First-principles data

r2SCAN+rVV10 run on hexagonal boron nitride (BN) in P-6m2, hexagonal, C_N (site 1 of 2), 3.12% C doping finished: total spin magnetic moment of the cell = 1 Bohr magnetons, max. atomic spin moment m_s = 0.229 Bohr magnetons
PET-OMat-S+D3(BJ) (machine-learned potential) run on rhombohedral ScZnInO4 in R3m, rhombohedral, Ge_In, sublattice concentration 1/4 finished: substitution energy E_sub = 1.31 eV